Sc2InO (#194), temperature: 300 by r2SCAN → four-phonon scattering rate of heat-carrying phonons normalized to their total rate at 300 K (Boltzmann equation, r2SCAN functional) 9.2 %, phonon mean free path at 50% cumulative lattice thermal conductivity at 300 K (BTE, r2SCAN) 23.8 nm